DFT results

Calculations on Y2Sc2InN5 (space group C2) with MACE-MPA-0 (machine-learned potential) yield a polycrystalline transverse sound velocity of 4.546 km/s and a Θ_D (elastic) of 635.5 K.